Computed values

According to DD-RSH-CAM, Sb on Se's site in GeAsSe (Pnna) has a distance from the Sb atom to its nearest neighbour, Ge (charge +1) of 2.68 Å, a displacement of the Sb atom from the lattice site (charge +1) of 0.75 Å, a distance from the Sb atom to its nearest neighbour, Ge (charge 0) of 2.60 Å, a displacement of the Sb atom from the lattice site (charge 0) of 0.39 Å, a distance from the Sb atom to its nearest neighbour, Ge (charge -1) of 2.57 Å and a displacement of the Sb atom from the lattice site (charge -1) of 0.36 Å.

At the transition-state theory on ωB97M-V//r²SCAN+rVV10 level, RuO4 adsorbed on a full inhibitor layer of methanesulfonic acid (bound by MeSO3H + OH* → CH3SO3* + H2O; 3.4 per nm²), less one molecule per cell, on amorphous SiO2 with 4.1 OH per nm² (1.45 nm² cell, gas at 10 Pa) (remark: not checked against measurements; one patch of a glass that a learned potential made; the slab has a lower form; with estimated vibrations) shows a log10 of the equilibrium fractional coverage by the intact molecule, ignoring reactions (250 °C) of -6.6.

According to r²SCAN + SOC + Boltzmann transport with a constant mean free path, Ni₂SrP₄ (#70) (crystal structure from r²SCAN, cell edges a, b, c in order of increasing length) (remark: the same calculation in r2SCAN missed its lab check) has an ordinary weak-field Hall coefficient at 295 K (negative if electron-like) (field along a) of 0.711 ×10⁻¹⁰ m³/C, an ordinary weak-field Hall coefficient at 295 K (negative if electron-like) (field along b) of -4.15 ×10⁻¹⁰ m³/C, an ordinary weak-field Hall coefficient at 295 K (negative if electron-like) (field along c) of 0.487 ×10⁻¹⁰ m³/C and an ordinary weak-field Hall coefficient at 295 K (negative if electron-like) (averaged over directions) of -0.985 ×10⁻¹⁰ m³/C.

At the r²SCAN+rVV10 level, the reaction PhSH → SH* + C6H5* (PhSH = benzenethiol) on bare (111) face of copper (cell footprint 0.88 nm²) shows a Bader charge of the reacting S atom at the transition state of -0.15 e and a Bader charge of the reacting C atom at the transition state of -0.22 e.

At the PBEsol ΔSCF on r²SCAN geometries level, a Nb_{C} center in cubic diamond (C) (charge +1, atom: C with 4 C at 1.51 to 1.59 Å and 1 Nb at 2.20 Å, 2.2 Å from the defect) (remark: such values missed their lab check) shows a core-level C 1s binding-energy shift (relative to the perfect crystal) of 1.48 eV.

At the a collision-limit estimate on r²SCAN-D4//PBE0-D3(BJ) level, the gas-phase reaction Ge(iPrCp)2 → Ge(iPrCp) + iPrCp (remark: not checked against measurements) shows a log10 of an upper bound on the high-pressure rate constant in s⁻¹ (200 °C) of -6.1, a log10 of an upper bound on the high-pressure rate constant in s⁻¹ (300 °C) of -1.3 and a log10 of an upper bound on the high-pressure rate constant in s⁻¹ (400 °C) of 2.1.

At the LAK on r²SCAN geometries level, an O atom (bonded to 3 In; 3.32 Å from the defect) at an O vacancy (charge 0; the missing O was bonded to 1 In and 2 Ga; nearest metals Ga at 1.5 Å, Ga at 1.6 Å, In at 2.3 Å, In at 3.5 Å and Ga at 3.6 Å) in amorphous In-Ga oxide (In:Ga = 1:1) (remark: such values missed their lab check; a learned potential made the glass; includes a lasting rearrangement of the glass) shows a quadrupole coupling C_Q of ¹⁷O of 4.22 MHz.

At the rev-vdW-DF2//r²SCAN+rVV10 level, the reaction [C5H14NSi]* + Mo(MeCp)(CO)2(NO) → MeCp* + [C5H14NSi]Mo(CO)2(NO)* (Mo(MeCp)(CO)2(NO) = dicarbonyl(methylcyclopentadienyl)(nitrosyl)molybdenum) at a full inhibitor layer of (dimethylamino)trimethylsilane (bound by SiMe3(NMe2) → SiC5H14N* + ½ H2; 2.0 per nm²) on bare (110) face of molybdenum (cell footprint 1.54 nm²) (remark: not checked against measurements; from a constrained structure, not a true saddle) shows a transition-state energy (relative to the separated reactants) of 1.85 eV and an activation barrier (from the adsorbed state) of 2.28 eV.

According to a collision-limit estimate on ωB97M-V//PBE0-D3(BJ), the gas-phase reaction BMe2(NEtMe) → BMe2 + NEtMe (remark: not checked against measurements) has a log10 of an upper bound on the high-pressure rate constant in s⁻¹ (200 °C) of -36.7, a log10 of an upper bound on the high-pressure rate constant in s⁻¹ (300 °C) of -26.7 and a log10 of an upper bound on the high-pressure rate constant in s⁻¹ (400 °C) of -19.7.

At the r²SCAN+rVV10//rev-vdW-DF2 level, HCO adsorbed on Ni-terminated δ-Ni2Si(100) (axes b < a < c) (remark: the same calculation in rev-vdW-DF2 missed its lab check) shows a formation energy (against CH4(g), H2O(g) and H2(g)) of 1.51 eV.

According to ωB97X-D3(BJ), the gas-phase reaction MoOF4 + Si(O)(OSiH3)2 → MoO(OSiF(OSiH3)2)F3 (second reactant: a molecular model of a silanone, which is an Si=O; surface modeled: silica) (remark: the new group bends back onto the metal, which a surface may not allow) has a reaction entropy at 298 K and 1 bar of -191.2 J/(mol K) and a zero-point contribution to the reaction enthalpy of 9.7 kJ/mol.

According to r²SCAN+rVV10, a bilayer of MoSSe (S-Mo-Se from the bottom) in AbA BcB stacking (sites lettered from the bottom, anions in capitals) (remark: not checked against measurements) has an electrostatic potential step (vacuum above minus below) of 1334.7 mV and an electron transfer from the lower layer to the upper of 4.68 ×10¹² cm⁻².

At the GGA-PBEsol level, rutile TiO₂ with 2 Ti replaced by Al and 1 oxygen vacancy in a supercell of 8 formula units (energetically most favorable arrangement found, (001) epilayer strained to match RuO₂, Cm space group, axes of the rutile parent cell with a ≤ b, single-domain fixed-cell response at 0 K) (remark: the same calculation in r2SCAN+rVV10 missed its lab check; undoped rutile TiO2 comes out much too soft) shows a mean static permittivity of 45.0, a static permittivity normal to the film of 72.2, a static permittivity along a of 31.4, a static permittivity along b of 31.4 and a static permittivity along c of 72.3.

At the r²SCAN level, In replacing Al at an edge-type threading dislocation with an a-type Burgers vector in AlN (#186) (Burgers vector 1/3⟨11-20⟩, line along [0001], glide plane (1-100), core structure: 4 ring, one defect per 10.0 Å of line) (remark: this method missed its lab check in Si; the clean core has a lower form, which was corrected for) shows a binding energy to the dislocation (positive if they attract, Fermi level 0.56 eV above the valence band) of 1.89 eV and a binding energy to the dislocation (positive if they attract, Fermi level 3.09 eV above the valence band) of 1.89 eV.

According to r²SCAN, an O atom (bonded to 4 In; 3.49 Å from the defect) at interstitial H (charge -1; as a hydroxyl; nearest metals Zn at 2.3 Å, Zn at 2.6 Å, Zn at 2.6 Å, In at 2.7 Å and Zn at 2.9 Å) in InGaZnO₄ (amorphous, quench rate = 3 K/ps) (remark: not checked against measurements; a learned potential made the glass; metals trap two of the electrons, and in HSE06 such forms are almost never as stable as charge +1; includes a lasting rearrangement of the glass; without the cell's charged background, about 0.2 eV higher per unit of positive charge; with the core hole its sign may differ) has an initial-state O 1s binding-energy shift (relative to its element's mean in the defect-free film) of 0.07 eV and an initial-state O 1s binding-energy shift (relative to the same atom without the defect) of 0.24 eV.

According to PBE0-D3(BJ)//ωB97X-D3(BJ), vapor-phase IrF(CO)₂ splitting into neutral IrF(CO) and CO fragments (remark: not checked against measurements; includes a large, rough spin-orbit shift) has a bond dissociation energy at 0 K of 2.68 eV.

According to HSE06 on r²SCAN+rVV10 geometries, (Mg, Ti)-codoped w-AlN with Mg on 12.5% and Ti on 12.5% of cation sites (unstressed, one Al₃₆Mg₆Ti₆N₄₈ SQS, uniform polarity inversion across the flat-layer hexagonal state) (remark: not checked against measurements) has a switching barrier of 110.8 meV per formula unit.

According to HSE06-D3(BJ)//r²SCAN+rVV10, the reaction Al* + 3 F* + Hacnac(g) → Al vacancy + AlF2(acnac)(g) + HF(g) (acnac = 4-iminopent-2-en-2-olate) at a top Al atom (originally bonded to 5 F) on α-AlF3(01-12) at its fivefold site (1.92 nm² cell) (remark: r2SCAN+rVV10 missed its lab check on which materials etch) has an overall reaction energy per atom removed of 4.14 eV.

According to harmonic transition-state theory on RPBE//rev-vdW-DF2, H loss from NH₂* to form NH* and H* on the Si-terminated (112) facet of tetragonal-phase MoSi₂ already carrying 16.9 Si adatoms per nm² (1.24 nm² of surface per periodic cell) (remark: the surface itself rearranges; the layer rearranges into a lower form than its reference; the layer has a lower arrangement that the search missed; may be too fast, as any rise to the separated fragments isn't counted) has a log10 of the backward rate constant in s⁻¹ (300 °C, per site at unit coverages) of -4.5.

According to r²SCAN ΔSCF on r²SCAN+rVV10 geometries, an I atom (in HfI2; bonded to Hf, and to Hf of the surface; accepting an H bond from O) of the adsorbed product of the step O-H* + O-HfI3* → (O)2HfI2* + HI (earlier: HfI4 binds at O-H and loses I as HI) on surface-hydroxylated m-HfO₂(-111) (2.3 OH_t and 2.3 OH_br per nm²) (adsorbate coverage of 0.76 per nm²) (remark: not checked against measurements; the product may have lower forms) has a core-level I 3d5/2 binding-energy shift (relative to I bonded to Hf in gaseous HfI4) of -2.24 eV, an initial-state part of the I 3d5/2 shift (relative to I bonded to Hf in gaseous HfI4) of -1.34 eV and a final-state (screening) part of the I 3d5/2 shift (relative to I bonded to Hf in gaseous HfI4) of -0.90 eV.

According to GGA-PBEsol, Y-doped m-ZrO₂ (P21/c), 6.25 cat% Y, with 1.56% compensating O vacancies (in-plane lattice fixed to the polar phase's (001) plane at +1% biaxial strain, most stable orientation of this phase, one Zr₃₀Y₂O₆₃ special quasirandom structure) (remark: not checked against measurements) has an energy relative to the polar Pca21 film of -41.9 meV per formula unit.

At the GGA-PBEsol level, non-polar orthorhombic (Pbcn) HfO2 with Ta on 12.5% of the cation sites and compensating vacancies on 3.12% of the cation sites (stress-free, one quasi-random Hf27Ta4O64 cell) (remark: not checked against measurements) shows a shortest edge of the pseudocubic cell of 4.876 Å, a middle edge of the pseudocubic cell of 5.194 Å and a longest edge of the pseudocubic cell of 5.722 Å.

According to r²SCAN, a regular Al-O bond near the interface of Al2O3 on Al0.25Ga0.75N(0001) (1.6 Å into the amorphous Al2O3 from interface 1, the Ga face, (0001), of Al0.25Ga0.75N against Al2O3, total charge 0, reaction: Al-O + H2 → Al-H + H-O) (remark: one path at one site in one model; the end is hardly a minimum; only H's modes are counted, with one too many at the saddle; not checked against measurements) has a zero-point correction to the forward barrier (with hydrogen) of -0.016 eV, a zero-point correction to the forward barrier (with deuterium) of -0.012 eV, a zero-point correction to the reverse barrier (with hydrogen) of -0.030 eV, a zero-point correction to the reverse barrier (with deuterium) of -0.021 eV, a zero-point correction to the reaction energy (with hydrogen) of 0.014 eV and a zero-point correction to the reaction energy (with deuterium) of 0.010 eV.

According to transition-state theory on optB88-vdW//r²SCAN+rVV10, the reaction MoO2Cl2 → MoOCl2* + O* on bare (10-10) face of ruthenium (0.92 nm² surface unit cell, gas-phase pressure of 10 Pa) (remark: r2SCAN+rVV10 missed its lab check on sticking probabilities; a higher saddle may lie on the way; its electronic state is in doubt; r2SCAN+rVV10's magnetism here may be an artefact; with estimated vibrations) has a log10 of the rate constant of the reaction from the adsorbed state in s⁻¹ (250 °C) of 6.3.

At the ωB97M-V//ωB97X-D3(BJ) level, the gas-phase dissociation Mo(NtBu)Cl2 → Mo(NtBu)Cl + Cl (remark: not checked against measurements) shows a bond dissociation energy at 0 K of 4.24 eV.

According to DD-RSH-CAM, a Pᵢ center in Al₇BN₈ (#8) (ordered alloy) has a distance from the P atom to its nearest neighbour, N (charge +3) of 1.66 Å, a distance from the P atom to its nearest neighbour, N (charge +1) of 1.76 Å, a distance from the P atom to its nearest neighbour, B (charge 0) of 1.82 Å, a distance from the P atom to its nearest neighbour, B (charge -1) of 1.84 Å and a distance from the P atom to its nearest neighbour, B (charge -3) of 1.95 Å.

According to r²SCAN+rVV10, initially unpassivated aluminum (110) surface with oxygen adsorbed to an areal density of 8.9 atoms/nm² (simulation cell with a 0.90 nm² cross-section parallel to the surface) (remark: a rebuilt layer, which a real surface needn't reach) has a mean Bader charge before the modification (lifted surface Al bonded to 4 O of the added atoms) of 0.00 e, a mean Bader charge after the modification (lifted surface Al bonded to 4 O of the added atoms) of 2.54 e, a mean length of the intact back bonds to Al before the modification (lifted surface Al bonded to 4 O of the added atoms) of 2.783 Å and a mean length of the intact back bonds to Al after the modification (lifted surface Al bonded to 4 O of the added atoms) of 2.781 Å.

According to optB86b-vdW, a bilayer of α-In2Se3-type In2S3 (fourfold side down) in AbBcA AbBcA stacking (sites lettered from the bottom, anions in capitals) (remark: not checked against measurements; rough, as the gap is nearly or fully closed; a layer's own planes slip at some shifts, so it may keep its form only by symmetry; sensitive to the choice of valence shells) has an energy relative to AbBcA BcCaB stacking of 98.10 meV per unit cell and an interlayer spacing between the facing atomic planes of 3.681 Å.

At the rev-vdW-DF2 + harmonic transition-state theory level, penetration of atomic nitrogen into the silicon-terminated (10-12) surface of TaSi₂ (from the most stable adsorbed state of N to its most stable absorbed state at depth ≤ 2.15 Å, at 1.0 atoms/nm²) (remark: not checked against measurements) shows a log10 of the rate constant in s⁻¹ (200 °C) of -10.3, a log10 of the rate constant in s⁻¹ (300 °C) of -6.2 and a log10 of the rate constant in s⁻¹ (400 °C) of -3.3.

At the r²SCAN level, F solute atom in the Σ7 (321)/[-111] symmetric tilt GB in face-centred cubic Rh (substitutional at the most open Rh site, one solute per 0.81 nm²) (remark: this method missed its lab check) shows a segregation energy from a substitutional site in bulk Rh (negative if bound) of -1.40 eV.

According to B2GP-PLYP-D3(BJ)//ωB97X-D3(BJ), gaseous ZnEt(NCO) (name: ethyl(isocyanato)zinc) (remark: not checked against measurements) has a vertical ionization energy of 10.50 eV, an adiabatic ionization energy of 9.64 eV, an adiabatic electron affinity of 0.25 eV and an anion vertical detachment energy of 1.30 eV.

At the r²SCAN+rVV10 level, a parallel bilayer of WS2 sliding from AbA BcB to AbA CaC stacking (under a vertical pressure of 1 GPa, sites lettered from the bottom, anions in capitals) (remark: not checked against measurements) shows a lattice constant (fixed at the lone layer's) of 3.173 Å, a change in the electrostatic potential step (vacuum above minus below) of 136.9 mV, a switchable 2D polarization (half the magnitude of the change in the vertical dipole per area) of 0.606 pC/m, a sliding barrier of 19.28 meV per unit cell, a sliding barrier per area of 2.211 meV/Å² and a peak interlayer shear stress of 607 MPa.